Simulation summary

When the band of the symmetric C-H stretch of CH3 bonded to C (one mode per cell) at the reacting site after the step O-H* + SiMe3(OEt) → O-SiMe2(OEt)* + CH4 on alpha-cristobalite SiO₂ (101) surface carrying 4.9 × 10¹⁴ single silanols/cm² (cell area 1.6 nm²) is calculated with GGA-PBEsol (remark: the product may have lower forms), the average length of the stretching bonds is 1.102 Å.
We ran r2SCAN+rVV10 on the band of the O-H stretch of hydrogen-bonded OH bonded to Ga and In (one mode per cell) at the reacting site after the step O-H* + TiCl4 → O-TiCl3* + HCl on a-InGaZnO₄ (6.9 OH/nm²) (cell area 1.2 nm²) (remark: one small patch, and a learned potential made the glass; the product may have lower forms) and found that its average length of the stretching bonds is 0.973 Å, its Cartesian IFC between the bonded atoms in the bond direction is 44.2 eV/Å² and its H-bond contact distance between H and Cl is 2.28 Å.
We ran rev-vdW-DF2 on the band of the Ru-C stretch of CH bonded to two C and Ru (mixed with the skeletal bend at CH bonded to two C and Ru; one mode per cell) at the reacting site before the step C5H5* + H* → CpH (earlier: CpH dissociates at a bond to H) on clean Ru(0001) (cell area 1.0 nm²) and found that its average length of the stretching bonds is 2.163 Å.
When the band of the Si-N stretch of NH2 bonded to Si (2 modes per cell) at the reacting site before the step N-H* + SiMe3Cl → N-SiMe2Cl* + CH4 on β-Si3N4(0001) with 6.0 NH2 and 6.0 NH per nm² (1.5 nm² cell) is calculated with HSE06-D3(BJ), the average length of the stretching bonds is 1.724 Å.